Calculated properties

[r2SCAN+rVV10] short-circuited Fe(001)/PbTiO3(001)/Fe(001) capacitor with a tetragonal P4mm film, 17 cation planes thick, ending in PbO, bcc Fe strained to fit the film, abrupt single-domain model, at the interface that the polarization points away from (remark: not checked against measurements): areal density of contacts from the film's O to the electrode's Fe = 6.6 per nm², shortest length of contacts from the film's O to the electrode's Fe = 1.83 Å, mean length of contacts from the film's O to the electrode's Fe = 1.83 Å, areal density of contacts from the film's Pb to the electrode's Fe = 6.6 per nm², shortest length of contacts from the film's Pb to the electrode's Fe = 2.70 Å, mean length of contacts from the film's Pb to the electrode's Fe = 2.70 Å